Calculated properties

Formula  Case  Method  Remark  Result
initially clean Si(111)-(2×2) adatom–rest-atom surface after adsorption of 5.2 I atoms per nm²  removal of one surface atom as SiI2(g), 1.53 nm² cell  r2SCAN+rVV10  not checked against measurements; a rebuilt layer, which a real surface needn't reach; an upper bound  removal energy at the easiest site found, with any ligands taken from the surface 3.72 eV
Si<sub>0.5</sub>Ge<sub>0.5</sub> grown pseudomorphically on Si(001)  Ge atom (bonded to 2 Ge at 2.46 Å and 1 Si at 2.46 Å; 2.0 Å from the defect's centre; 6.5 Å into the Si0.5Ge0.5 from the interface) at a Ge vacancy (charge -1; spin moment 1 μB; 7.8 Å into the Si0.5Ge0.5 from the interface) in a stack  PBEsol ΔSCF on HSE06 geometries  atoms' shifts narrowly missed their lab check; one small model of the interface; the mean of any spin-split line  Ge 2p XPS chemical shift relative to the average binding energy inside defect-free Si<sub>0.5</sub>Ge<sub>0.5</sub> -0.69 eV
amorphous multicomponent oxide with In, Ga and Zn cations in a mole ratio of 2:1:3  Ga atom (bonded to 4 O; 2.67 Å from the defect) at interstitial H (charge -1; as a hydroxyl; nearest metals Zn at 2.5 Å, Zn at 2.5 Å, In at 2.7 Å, Ga at 2.7 Å and Zn at 3.2 Å)  DFT-r2SCAN  such values missed their lab check; a learned potential made the glass; it may ionize in a larger cell; metals trap two of the electrons, and in HSE06 such forms are almost never as stable as charge +1  ⁷¹Ga quadrupole coupling C_Q (eQV_zz/h) -23.7 MHz; asymmetry parameter η of the electric field gradient tensor 0.77
m-ZrO<sub>2</sub>  Ge<sub>Zr</sub>–F<sub>i</sub> complex, charge 0, spin 1/2, about C1 symmetry, nucleus: Zr with 7 O at 2.08 to 2.36 Å and 1 F at 2.15 Å, 2.21 Å from the atom with the most spin  PBEsol on HSE06 geometries  a lower, rearranged state exists  N↑ − N↓ in the atom's Voronoi cell -0.010 electrons
reaction Ti(N(CH3)2)2Cl2* → Ti(CH3NCH2)(N(CH3)2)Cl2* + H* on Al-terminated Al3Ti(110) precovered with 2.9 CH3CH(CH2)CH3 per nm²  1.4 nm² cell  RPBE//rev-vdW-DF2  the layer rearranges into a higher form than its reference, and a lower one may exist; the search may have missed a lower arrangement of the layer  saddle-point energy with respect to the gaseous reactant 3.80 eV; transition-state energy relative to that on the clean surface, both referenced to the gas phase 2.26 eV
the reaction Al(N(CH3)2)2* + ZrCl4* → Al(N(CH3)2)2Cl* + ZrCl3* on Al-terminated D023-ZrAl3(110)  -  RPBE//rev-vdW-DF2  -  activation energy relative to the separately adsorbed reactants 0.98 eV
rearranged form of amorphous HfO2 with F, then modified (added HF: 3.3 per nm²)  recoil ejection of OH from the surface, kick along the outward normal to the group OH as a whole, which has 3 O-Hf bonds to the surface and whose O lies 3.07 Å below the highest atom, 1.19 nm² cell at 0 K, one trajectory after a recoil of 8.114 eV  r2SCAN molecular dynamics  a learned potential made the glass  change in potential energy ΔU at t = 77.11 fs 6.86 eV; change in potential energy ΔU at t = 98.53 fs 7.04 eV
NO* + * → N* + O* on Al-terminated NiAl(100), with * a surface site  -  optB88-vdW//rev-vdW-DF2  not checked against measurements  reaction energy for separately adsorbed reactants and products -2.79 eV